Simulation summary

With DFT (LDA), we obtain for Al₃RhN in Pm-3m (at the lattice parameters of Fe₃RhN) a polycrystalline Poisson's ratio ν (Hill average) of 0.366, a polycrystalline P-wave velocity of 8.547 km s⁻¹, a speed of sound (shear waves, polycrystal) of 3.923 km s⁻¹ and a θ_D from the mean sound velocity of 608.0 K.
With DFT (PBEsol), we obtain for cubic perovskite AgMgF₃ a polycrystalline Poisson's ratio ν (Hill average) of 0.306, a polycrystalline P-wave velocity of 5.170 km s⁻¹, a speed of sound (shear waves, polycrystal) of 2.731 km s⁻¹ and a θ_D from the mean sound velocity of 396.8 K.
Calculations on α-CsPbI₃ with DFT (PBE) yield a polycrystalline Poisson's ratio ν (Hill average) of 0.307, a polycrystalline P-wave velocity of 2.281 km s⁻¹, a speed of sound (shear waves, polycrystal) of 1.204 km s⁻¹ and a θ_D from the mean sound velocity of 106.9 K.
With DFT (PBEsol), we obtain for La₃Sn in Pm-3m a polycrystalline Poisson's ratio ν (Hill average) of 0.263, a polycrystalline P-wave velocity of 3.399 km s⁻¹, a speed of sound (shear waves, polycrystal) of 1.927 km s⁻¹ and a θ_D from the mean sound velocity of 204.7 K.